Within r²SCAN+rVV10, SiMe3(NHSiMe3) adsorbed on fluorinated wurtzite ZnO(10-10), with 11.9 F per nm² (coverage 0.50 per nm², intact) (remark: the surface is metastable, as it has a lower form; a bond of the surface opens) is found to have a shortest bond from adsorbate N to surface Zn of 2.02 Å, a largest change in Si-N bond length on adsorption of 0.087 Å, a largest change in Si-C bond length on adsorption of -0.016 Å and a largest change in N-H bond length on adsorption of 0.013 Å.